Computed values

At the detailed balance with unit sticking on rev-vdW-DF2 level, Mo(N(CH3)2)4 adsorbed on Mo(321) (remark: this method missed its lab check on binding energies; some starts fell apart, so it may be short-lived) shows a log₁₀ of the desorption rate coefficient in s⁻¹ at 200 °C of -23.7, a log₁₀ of the desorption rate coefficient in s⁻¹ at 300 °C of -15.7 and a log₁₀ of the desorption rate coefficient in s⁻¹ at 400 °C of -10.2.
At the PBEsol (partly with r2SCAN force constants) + T-matrix and Boltzmann transport level, substitutional carbon on the boron site in BN (boron nitride) (#216) (defect charge -1, C in a relaxed off-site position, scattering by free carriers excluded, 1e20 defects per cm³) (remark: the same calculation in r2SCAN missed its lab check on dopants that give free carriers; the defect's scattering is probably a little low) shows a κ$_{lat}$ at 300 K with boundary scattering (L = 20 nm) of 58.6 W m-1 K-1, a κ$_{lat}$ at 300 K with boundary scattering (L = 100 nm) of 146 W m-1 K-1 and a κ$_{lat}$ at 300 K with boundary scattering (L = 1000 nm) of 279 W m-1 K-1.
According to HSE06-D3(BJ)//r2SCAN+rVV10, the reaction O-H* + Hf(MeCp)2Me(OMe) → O-Hf(MeCp)2Me* + MeOH (Hf(MeCp)2Me(OMe) = methoxo(methyl)bis(methylcyclopentadienyl)hafnium) at a full inhibitor layer of butanethiol (bound by BuSH + OH* → C4H9S* + H2O; 3.3 per nm²), less one molecule per cell, on a-HfO$_2$ with a surface OH coverage of 6.7 per nm² (1.19 nm² surface unit cell) (remark: not checked against measurements; one patch of a glass that a learned potential made) has a transition-state energy referenced to the reactants at infinite separation of -0.54 eV, an E$_{TS}$ − E$_{IS}$, with the adsorbed state as initial state (IS) of 0.47 eV, an inhibitor-induced shift in transition-state energy (inhibited minus uninhibited surface, each at its best site) of 0.31 eV, a ΔE, separated reactants → adsorbed products of -0.69 eV and a reaction energy between isolated reactants and isolated products of -0.10 eV.
According to CCSD(T)//PBE0-D3(BJ), the gas-phase reaction SiMe2(NMe2)2 + NH3 → SiMe(NH2)(NMe2)2 + CH4 (remark: not checked against measurements; the barrier from the reactants' complex may be much higher) has an enthalpy of activation at 298 K (one step, relative to separated reactants) of 220.7 kJ mol⁻¹.
At the HSE06 level, polar orthorhombic (Pca21) Hf$_{0.5}$Zr$_{0.5}$O$_2$ with Tb on 12.5% of the cation sites and compensating vacancies on 3.12% of the O sites (relaxed lattice parameters and positions (zero stress), one Hf$_{14}$Zr$_{14}$Tb$_4$O$_{62}$ SQS, no configurational averaging) (remark: not checked against measurements) shows a direction-averaged optical permittivity of 4.42.
At the transition-state theory on r2SCAN+rVV10 level, MoF6 adsorbed on (0001) face of 4H-SiC with a single OH on every outermost silicon (at a gas pressure of 10 Pa, in a 0.98 nm² simulation cell) (remark: not checked against measurements; an electron probably moves on adsorption; on the hexagonally stacked one of this polytype's two terraces) shows a log10 θ$_{mol}$,eq (fractional, non-reactive) at 250 °C of -8.2.
At the harmonic transition-state theory on r2SCAN+rVV10//rev-vdW-DF2 level, the elementary step cyclo[CH(SiH)CHCHCHCH]* → c-C5H5* + SiH* on the nickel-terminated δ-Ni$_2$Si(100) surface (cell with b < a < c) (remark: the same calculation in rev-vdW-DF2 missed its lab check on barriers) shows a log10 k$_{fwd}$ (s⁻¹) at 200 °C of 6.7, a log10 k$_{fwd}$ (s⁻¹) at 300 °C of 7.9, a log10 k$_{fwd}$ (s⁻¹) at 400 °C of 8.8 and a log₁₀(k_−1/s⁻¹), reverse step, per site with θ = 1 for each reacting adsorbate, T = 300 °C of 8.3.
At the r2SCAN+rVV10 level, atomic N adsorbed on bare Ta(110) (coverage 0.81 per nm²) shows an energy cost of deforming the surface to its adsorbed geometry of 0.50 eV, an adsorbate-slab interaction energy, excluding deformation energies of -8.77 eV, a nonlocal dispersion contribution to the adsorption energy of -0.13 eV, a change in zero-point energy upon adsorption of 0.09 eV and a highest normal-mode wavenumber of the adsorbate in the harmonic approximation of 709 cm^-1.
At the DD-r2SCAN level, the complex formed by a substitutional boron dopant and a substitutional boron dopant in diamond (carbon) (most stable geometry for each charge state) shows a relaxation volume ΔV$_{rel}$ of the 0 charge state of 4.3 Å^3, a dE_f/dε for biaxial strain in the (001) plane, tension positive, q = 0 of -227 meV/%, a minimum ∂E$_{form}$/∂ε over orientations, uniaxial tension along [110] with lateral relaxation, charge state 0 of -137 meV/% and a strain derivative of the defect formation energy for uniaxial stress along [110] (tensile strain positive), charge state 0, maximum over defect orientations of -87 meV/%.
At the harmonic transition-state theory on RPBE//rev-vdW-DF2 level, the elementary step CCN* + * → CN* + C* on Ir(211) shows a log10 k$_{fwd}$ (s⁻¹) at 200 °C of 3.8, a log10 k$_{fwd}$ (s⁻¹) at 300 °C of 5.4, a log10 k$_{fwd}$ (s⁻¹) at 400 °C of 6.6 and a log₁₀(k_−1/s⁻¹), reverse step, per site with θ = 1 for each reacting adsorbate, T = 300 °C of 1.3.
At the PBE0-D3(BJ)//ωB97X-D3(BJ) level, the reactant complex of the gas-phase oxidative addition Rh(acac) + CH3OH → RhH(CH3O)(acac) (triplet; acac: acetylacetonate) (remark: not checked against measurements; a ground state's spin is unsure) shows a H − H(separated reactants) at 298 K of -66.5 kJ mol⁻¹.
According to HISS + one-dimensional multiphonon theory with HSE06 coupling, a gallium antisite on the arsenic site in CuAu-I ordered In$_{0.5}$Ga$_{0.5}$As (net magnetization 0 μB (q = 0), 1 μB (q = -1)) (remark: other routes probably dominate; depends on where the coupling is taken; such values missed their lab check badly, and real capture can be far faster) has a direct multiphonon electron capture cross-section at 300 K, charge state 0 of 1.1e-23 cm².
According to transition-state theory on r2SCAN+rVV10, the reaction [C4H10O3P]H* + Hf(NMe2)4 → [C4H10O3P]Hf(NMe2)3* + HNMe2 (Hf(NMe2)4 = tetrakis(dimethylamido)hafnium) at a full inhibitor layer of butylphosphonic acid (bound by BuPO3H2 → PC4H10O3* + H*; 3.8 per nm²) on bare TiSi$_2$(001) in the C54 phase (at a gas pressure of 10 Pa, in a 1.57 nm² simulation cell) (remark: not checked against measurements; from a constrained structure, not a true saddle; other bonds change too; the slab has a lower form; the top may be a constrained point on the way into the layer; with estimated vibrations) has a log10 of the net rate per site in s⁻¹ at 150 °C, ignoring competing reactions of -2.4, a log10 of the net rate per site in s⁻¹ at 250 °C, ignoring competing reactions of -3.2 and a log10 of the net rate per site in s⁻¹ at 350 °C, ignoring competing reactions of -3.8.
At the r2SCAN+rVV10//rev-vdW-DF2 level, the reaction CH3CHCH* → CH3CCH* + H* on Al/Ni-terminated NiAl(110) (remark: the same calculation in rev-vdW-DF2 missed its lab check) shows a reaction barrier measured from the adsorbed reactant of 0.64 eV.
At the HSE06 on r2SCAN geometries level, an O atom (bonded to 1 In, 1 Ga and 2 Zn; 2.54 Å from the defect) at interstitial H (charge -1; as H on metal; nearest metals Ga at 1.8 Å, In at 1.9 Å, Ga at 2.7 Å, Zn at 3.0 Å and In at 3.1 Å) in amorphous InGaZnO$_4$ (a-InGaZnO$_4$) (remark: such values missed their lab check; a learned potential made the glass; usually not the lowest form at this charge) shows an oxygen-17 quadrupolar coupling C_Q of -2.54 MHz.
According to rev-vdW-DF2 on r2SCAN+rVV10 geometries, one Co atom on free-standing monolayer 1H-MoSe2 with a vacancy of one Mo and three of its Se neighbours (cut from the upper face) (remark: the same calculation in r2SCAN+rVV10 missed its lab check) has a depth of the deepest binding site below the free-atom energy (positive if bound) of 5.34 eV and a lowest-energy-site energy with respect to an adatom on the pristine monolayer of -3.01 eV.